Task: estimate the PET-MAD-S 1.6 (machine-learned potential) result for SnAl2GeP4 in Amm2 (Amm2 order with 100% unlike pairs).
Answer: bulk modulus 55 GPa

Task: estimate the PET-OMAD-S (machine-learned potential) result for Sc3Ni2Cu in P-3m1 (-0.8% biaxial strain in the (0001) plane).
Answer: volume 15 Å^3/atom